La at the Σ5 (310)[001] symmetric tilt grain boundary in bcc Mo, substituting for Mo 2.1 Å from the boundary plane, one solute atom per 0.78 nm² by r²SCAN (remark: this method missed its lab check) → segregation energy from substitutional solution in bulk molybdenum (negative when the solute is bound) -0.85 eV
Si at the Mo(110)/TaN(0001) coincidence interface with N-terminated WC-type TaN, solute replacing the most open Mo atom, one per 1.05 nm², 15:14 surface-cell coincidence, 0.4° rotation, strain on TaN 1.4% and -0.7% by r²SCAN (remark: not checked against measurements; an idealized interface, with no sites tried inside the TaN) → segregation energy from substitutional solution in bulk molybdenum (negative when the solute is bound) -0.14 eV
Pd at the Mo/TiN coincidence phase boundary, (110) plane of Mo against the N-terminated (111) plane of TiN, areal solute density 1/0.98 nm⁻², commensurate 14:13 surface cells, θ = 0.8°, ε(TiN) = 0.2%, -2.7% by GGA-PBEsol (remark: not checked against measurements; an idealized interface, with no sites tried inside the TiN) → segregation energy at the most stable site, relative to a substitutional site in bulk Mo (negative = favorable segregation) -0.79 eV
Sc at the coincidence boundary between Mo (110) and Ru (0001), replacing molybdenum 1.2 Å away from the interface, one solute atom every 1.05 nm², ruthenium strained 3% and 0.9% to fit a 15:16 ratio of surface cells at 24.7° rotation by r²SCAN (remark: not checked against measurements; an idealized interface, with no sites tried inside the Ru) → segregation energy from substitutional solution in bulk molybdenum (negative when the solute is bound) -0.37 eV
Mo(110)/double-layer graphene coincidence interface containing Ni, solute on the most open Mo site, interfacial coverage 1 atom / 1.12 nm², surface cells matched 16:22, rotation 6.2°, graphene strained -0.1% and -2.6% by r2SCAN+rVV10 (remark: not checked against measurements; an idealized interface, with no sites tried inside the graphene) → segregation energy from substitutional solution in bulk molybdenum (negative when the solute is bound) -0.97 eV